First-principles data

Calculations on an O vacancy with added 2 H near the interface of monoclinic HfO2(001) on amorphous SiO2 (5.9 Å into the monoclinic HfO2 from interface 1) with DFT-r2SCAN (remark: one site in one model; one charge is only metastable; an unsure charge correction; its depth differs with its charge; the same calculation in HSE06 missed its lab check) yield a transition level above valence band of monoclinic HfO2 (-2/-4) of 4.80 eV and a transition level above valence band of monoclinic HfO2 (-3/-4) of 4.81 eV.